First-principles data

rubidium lutetium scandium sulfide Rb$_2$LuScS$_4$ (space group P2/m, #10) by mBEEF => hole mass (harmonic mean over directions) 0.582 m_e